First-principles data

niobium vanadium oxide NbV<sub>3</sub>O<sub>10</sub> in #6
functional: HSE06+D3(BJ)
remark: doubtful: it includes the strain energy of another functional's geometry
enthalpy of mixing ΔH<sub>mix</sub> from the P21/m end members V<sub>2</sub>O<sub>5</sub> and Nb<sub>2</sub>O<sub>5</sub>: 12.76 meV atom⁻¹